α-cristobalite SiO₂(101) surface with 4.9 single silanol groups per nm², band of the bend of OH bonded to Hf and O (the higher in wavenumber of 2 such; one mode per cell) at the reacting site after the step O-HfCl3* + H2O2 → O-HfCl2(OOH)* + HCl (earlier: HfCl4 binds at O-H and loses Cl as HCl), 1.6 nm² per periodic cell; HSE06-D3(BJ) (remark: such values missed their lab check in r2SCAN+rVV10; the product may have lower forms); vibrational frequency in the harmonic approximation: 1302 1/cm
unsaturated bond on a Si atom bonded to three other Si atoms, close to the interface of SiO₂ on Si(001), model 3, 0.8 Å into the Si from interface 2, total charge 0, reaction: Si• + HF → Si-F + H; LC-ωPBE + transition-state theory with a kT/h prefactor (remark: one path at one site in one model; the released atom ends up bonded, not free; not checked against measurements); decadic logarithm of the forward rate constant in 1/s, corrected for zero-point energy, at 125 °C: -1.2; decadic logarithm of the forward rate constant in 1/s, corrected for zero-point energy, at 400 °C: 4.8
ABC-type thermal ALD of Pt on Pt(111) (A = Pt(CH₂CHCH₂)₂, B = CH₃CH₂I, C = H₂), doses: 10 Pa for 2 s then 100 Pa for 10 s then 100 Pa for 10 s, with 5 s purges; a mean-field microkinetic model on rev-vdW-DF2 (worse than guessing on published processes) (remark: this model missed its lab check; the precursor already loosens a ligand as it lands; the model has no sink for the precursor's carbon, so any that stays limits growth; by-products leave only because the model's crowding weakens their binding; self-limited growth; growth that counts as self-limited may still rise with the dose); net Pt gain per ALD cycle at a substrate temperature of 300 °C: 8.1 atoms/nm²
amorphous In-Zn-O with In:Zn = 5:1, In atom (bonded to 5 O; 2.64 Å from the defect) at interstitial H (charge +1; as a hydroxyl; nearest metals In at 2.6 Å, In at 2.6 Å, In at 2.6 Å, In at 2.8 Å and Zn at 2.8 Å); r²SCAN (remark: such values missed their lab check, which had only other elements; a learned potential made the glass; includes a lasting rearrangement of the glass); C_Q(¹¹⁵In): -177 MHz; quadrupolar asymmetry parameter ηQ: 0.70
uncovered InP(110), band of the symmetric C-H stretch of CH3 bonded to Si (3 modes per cell) at the reacting site after the step SiMe3(NMe2) → SiMe3* + NMe2*, 1.5 nm² per periodic cell; r²SCAN+rVV10 (remark: the product may have lower forms); intensity-weighted ⟨ν̃_harm⟩: 2984 1/cm; fundamental frequency in the Morse oscillator model: 2854 1/cm; harmonic vibrational frequency upon H-to-D isotopic substitution: 2142 1/cm
gaseous IrH(MeCp)Br; ωB97X-D3(BJ); net dipole moment: 6.10 D
the gas-phase ligand exchange Ru(CH2CHCH2)2(cod) + Al(CH3)3 → Ru(CH2CHCH2)(CH3)(cod) + Al(CH2CHCH2)(CH3)2, cod: 1,5-cyclooctadiene; r²SCAN-D4//ωB97X-D3(BJ) (remark: not checked against measurements; part of the path wasn't followed, so the barrier may be higher); H(TS) − ΣH(isolated starting reactants) at 298 K for step 1 of 2 on the singlet path: 104.5 kJ/mol
bare CoSi2(111), ending in a Si-Co-Si trilayer, surface Co atom (bonded to H and 7 Si, and to B of the adsorbate; 0.4 Å below the adsorbate-free surface's top heavy atom) beside intact adsorbed BH3, coverage 0.91 per nm²; r²SCAN ΔSCF on r²SCAN+rVV10 geometries (remark: its lab check passed, but had no case like this); cobalt 2p3/2 core-electron binding energy shift (ΔCEBE) from the same level in the substrate: -0.07 eV; Co 2p3/2 XPS shift due to initial-state effects, measured from the substrate's own peak: 0.09 eV; ΔBE_final(Co 2p3/2) vs. substrate peak: -0.16 eV
RhSi [Pnma], Co_Rh center; PBEsol on r²SCAN geometries (remark: not checked against measurements); Co impurity formation energy, referenced to bulk Co and bulk Rh: 0.76 eV
rutile SnO₂, Hᵢ-Ga_Sn complex, charge +1, spin 1/2, about C1 symmetry, nucleus: Sn with 6 O at 2.06 to 2.08 Å, 4.67 Å from the atom with the most spin; HSE06 (remark: the isotropic part lacks core polarization); A(¹¹⁹Sn) principal value (smallest in magnitude): 13.0 MHz; intermediate-magnitude principal component of the tin-119 hyperfine interaction: 13.0 MHz; largest-magnitude principal value of the ¹¹⁹Sn hyperfine tensor: 14.1 MHz
beta-Ga2O3 [C2/m], Sn on Ga's site next to interstitial O, charge 0, spin 1/2, on the Ga site with 6 O at a mean 2.00 Å, about C1 symmetry, nucleus: Sn with 7 O at 2.04 to 2.20 Å, part of the defect, 2.2 Å from the atom with the most spin; PBEsol on HSE06 geometries (remark: this charge is never the stable one; the isotropic part lacks core polarization); isotropic component of the tin-119 hyperfine tensor: 251 MHz; axial component b of the tin-119 hyperfine tensor (A∥ = A_iso + 2b): 7.24 MHz
aqueous cleavage of the Si-Si bond of Si(OH)3-SiH2PH2 (a cluster model of phosphorus-doped silicon) by F⁻, associative pathway, 3 additional explicit waters, etchant concentration 1 mol/L; LC-ωPBE-D3(BJ)/SMD//B3LYP-D4 (remark: this method missed its lab check); Gibbs free energy of activation ΔG‡ at 25 °C for the greatest climb from the reactants or any previously reached minimum: 67.5 kJ/mol; decadic logarithm of the Eyring–Polanyi rate per bond in s⁻¹ at 25 °C with etchant at 1 mol dm⁻³: 1.0